Computed values

compound & symmetry & system & functional & remark & result \\
\hline
β-Si3N4(0001) with 6.0 OH and 6.0 NH per nm² & - & etch step (*N)2(*NH)Si(OH) + HF(g) + HF(g) → (*N)2SiF(OH)···*NH2 + HF(g) (HF adding across the Si-N back bond (to *NH), with a second HF as the proton's relay), 1.50 nm² cell & transition-state theory on rev-vdW-DF2//r2SCAN+rVV10 & r2SCAN+rVV10 missed its lab check on barriers; a higher saddle may lie on the way; the products lie above the transition state; the surface is metastable, as it has a lower form & log10 of the rate constant of crossing the barrier in s⁻¹ (from the adsorbed state, 25 °C) -3.3; log10 of the rate constant of crossing the barrier in s⁻¹ (from the adsorbed state, 250 °C) 3.2; log10 of the rate constant of crossing the barrier in s⁻¹ (from the adsorbed state, 600 °C) 6.6 \\
gas-phase EI fragmentation Sn(O)H + e⁻ → [SnO]⁺ + H + 2e⁻ & - & - & r2SCAN-D4//ωB97X-D3(BJ) & not checked against measurements & thermochemical threshold energy at 0 K 10.53 eV \\
Al-doped tetragonal ZrO$_{2}$ (P42/nmc, 6.25% cation substitution, 1.56% of O sites vacant for charge compensation) with dopants sequentially filling adjacent cation planes perpendicular to the b axis of the polar phase & - & stress-free, Zr30Al2O63 cell & PBEsol & the same calculation in r2SCAN+rVV10 missed its lab check & mean static permittivity (at fixed strain) 35.8; lowest principal static permittivity (at fixed strain) 29.4; middle principal static permittivity (at fixed strain) 36.6; highest principal static permittivity (at fixed strain) 41.5 \\
clean GaSb(110) surface & - & reaction N (adatom) + Sb (top layer) → N (top layer) + Sb (adatom) (an adatom's exchange into the top layer), 1.58 nm² cell & transition-state theory on RPBE//r2SCAN+rVV10 & not checked against measurements; other bonds change too & log10 of the rate constant of crossing the barrier in s⁻¹ (400 °C) 8.5; log10 of the rate constant of crossing the barrier in s⁻¹ (550 °C) 9.2; log10 of the rate constant of crossing the barrier in s⁻¹ (700 °C) 9.7 \\
dissociation of MoBr(CO)3⁺ into MoBr(CO)2 and CO⁺ in the gas phase & - & - & ωB97M-V//ωB97X-D3(BJ) & not checked against measurements; a ground state's spin is unsure & dissociation energy at 0 K 7.78 eV \\
Mo(110), with half a layer of O in threefold hollows (2×1) & - & N atom (bonded to 3 Si) of intact adsorbed trisilylamine, coverage 0.89 per nm² & r2SCAN+rVV10 & at best metastable, as a reacted form is lower & shortest bond length N-Si 1.72 Å; longest bond length N-Si 1.75 Å; height above the adsorbate-free surface's top heavy atom 2.5 Å \\
(Zn, Sn)-codoped w-GaN with Zn on 4.17% and Sn on 4.17% of cation sites & - & stress-free, one quasi-random Ga44Zn2Sn2N48 cell & r2SCAN+rVV10 & the same calculation in HSE06 missed its lab check & calculated band gap (counting any defect levels) 1.94 eV \\
bixbyite In2O3 & Ia-3 & Cu on In's site, charge 0, spin 1, on the In site with 6 O at a mean 2.18 Å, about S6 symmetry, nucleus: In with 6 O at 2.14 to 2.23 Å, 6.36 Å from the atom with the most spin, mean of 6 alike & r2SCAN on HSE06 geometries & - & net spin on the atom (in its Voronoi cell) 0.000 electrons \\